{"formula": "NbO₅Ta", "sg": "Pmm2", "case": "neutral Hᵢ defect, 28-atom simulation cell, with respect to the elemental phases", "xc": "PET-OMat-S (machine-learned potential)", "formation energy [eV]": 2.62}
{"formula": "AsGa₃InP₃", "sg": "P1", "case": "neutral Vac_Ga defect (site 3 of 3), 32-atom simulation cell, with respect to the elemental phases", "xc": "PET-MAD-S 1.6 (machine-learned potential)", "formation energy [eV]": 4.30}
{"formula": "ReSTe", "sg": "I4̄m2", "case": "neutral Teᵢ defect, 24-atom simulation cell, with respect to the elemental phases", "xc": "LDA", "remark": "doubtful: it includes the strain energy of another functional's geometry", "formation energy [eV]": 4.29}
{"formula": "N₄NbTa₂V", "sg": "Cm", "case": "neutral Va_Ta defect (site 1 of 2), 24-atom simulation cell, with respect to the elemental phases", "xc": "r2SCAN", "remark": "doubtful: it includes the strain energy of another functional's geometry", "formation energy [eV]": 3.65}
{"formula": "AlN₂Sc", "sg": "P4/mmm", "case": "neutral Nᵢ defect, 32-atom simulation cell, with respect to the elemental phases", "xc": "PET-OMat-S+D3(BJ) (machine-learned potential)", "formation energy [eV]": 1.32}
{"formula": "AsIn₄Sb₃", "sg": "P4̄3m", "case": "neutral Vac_As defect, 32-atom simulation cell, with respect to the elemental phases", "xc": "LDA", "remark": "doubtful: it includes the strain energy of another functional's geometry", "formation energy [eV]": 2.85}
{"formula": "SSe₃W₂", "sg": "P3m1", "case": "neutral Vac_W defect (next to 3 S and 3 Se), 24-atom simulation cell, with respect to the elemental phases", "xc": "PBE+D3(BJ)", "formation energy [eV]": 5.33}
{"formula": "delafossite copper indium oxide", "sg": "R3̄m", "case": "neutral Inᵢ defect, 28-atom simulation cell, with respect to the elemental phases", "xc": "PBE+D3", "remark": "doubtful: it includes the strain energy of another functional's geometry", "formation energy [eV]": 2.07}
{"formula": "MoSSe", "sg": "P6̄m2", "case": "neutral Vac_Se defect, 24-atom simulation cell, with respect to the elemental phases", "xc": "LDA", "remark": "doubtful: it includes the strain energy of another functional's geometry", "formation energy [eV]": 2.93}
{"formula": "CoNi₃Si₈", "sg": "Cmmm", "case": "neutral Vac_Si defect (next to 2 Co, 2 Ni and 6 Si), 24-atom simulation cell, with respect to the elemental phases", "xc": "PET-OMat-S (machine-learned potential)", "formation energy [eV]": 1.61}
{"formula": "zinc blende aluminum nitride", "case": "neutral Liᵢ defect, Al-rich limit, 32-atom supercell", "xc": "MS2", "remark": "doubtful: it includes the strain energy of another functional's geometry", "formation energy [eV]": 2.50}
{"formula": "GeHfO₈TiZr", "sg": "I4̄", "case": "neutral Liᵢ defect, 24-atom simulation cell, with respect to the elemental phases", "xc": "PBEsol", "formation energy [eV]": 0.53}
{"formula": "PbSi4C5", "sg": "I-4", "case": "neutral C vacancy (4-fold site), 30-atom cell, from the pure elements", "xc": "PBEsol", "formation energy [eV]": 4.60}
{"formula": "Mo₃S₄Se₄W", "sg": "P3m1", "case": "neutral Vac_S defect (site 1 of 4), 36-atom simulation cell, with respect to the elemental phases", "xc": "PBEsol", "remark": "doubtful: it includes the strain energy of another functional's geometry", "formation energy [eV]": 3.57}
{"formula": "CuPt-ordered InGaP2", "sg": "R3m", "case": "neutral Ga vacancy, 28-atom cell, from the pure elements", "xc": "LDA", "remark": "doubtful: it includes the strain energy of another functional's geometry", "formation energy [eV]": 3.47}
{"formula": "AsIn₃Sb₂", "sg": "Cm", "case": "neutral Sb_As defect, 30-atom simulation cell, with respect to the elemental phases", "xc": "r2SCAN", "formation energy [eV]": 0.30}
{"formula": "gray arsenic", "sg": "R3̄m", "case": "neutral Vac_As defect, 32-atom simulation cell, with respect to the elemental phases", "xc": "WC", "remark": "doubtful: it includes the strain energy of another functional's geometry", "formation energy [eV]": 1.55}
{"formula": "HgY", "sg": "Pm3̄m", "case": "neutral Oᵢ defect, Y-rich limit, 32-atom supercell", "xc": "r2SCAN", "formation energy [eV]": -3.96}
{"formula": "Ba₂OS", "sg": "R3̄m", "case": "neutral Vac_Ba defect, 28-atom simulation cell, with respect to the elemental phases", "xc": "SevenNet-0 (machine-learned potential)", "formation energy [eV]": 5.08}
{"formula": "LaMg₄Si₃", "sg": "P4/mmm", "case": "neutral Vac_Si defect (9-fold site), 32-atom simulation cell, with respect to the elemental phases", "xc": "MACE-MPA-0 (machine-learned potential)", "formation energy [eV]": 1.41}
{"formula": "BiNa₆Sb", "sg": "P6̄m2", "case": "neutral Liᵢ defect, 24-atom simulation cell, with respect to the elemental phases", "xc": "PBE", "formation energy [eV]": 0.30}
{"formula": "NbS₃TeW", "sg": "P3m1", "case": "neutral Vac_W defect, 24-atom supercell, +0.8% in-plane biaxial strain, (0001)-oriented in the ordered crystal's frame, pure-element reservoirs", "xc": "PET-OMAD-S (machine-learned potential)", "remark": "doubtful: it includes the strain energy of another functional's geometry", "formation energy [eV]": 3.23}
{"formula": "Ge₂LaPd₂", "sg": "I4/mmm", "case": "neutral Oᵢ defect, 25-atom simulation cell, with respect to the elemental phases", "xc": "r2SCAN", "formation energy [eV]": -2.05}
{"formula": "Ga3AlN4", "sg": "Amm2", "case": "neutral N vacancy (next to 4 Ga), 32-atom cell, from the pure elements", "xc": "MACE-MPA-0 (machine-learned potential)", "formation energy [eV]": 3.27}